Simulation summary

TiMnRhSn (F-43m)
functional: GGA-PBEsol
bulk modulus B<sub>0</sub>: 204 GPa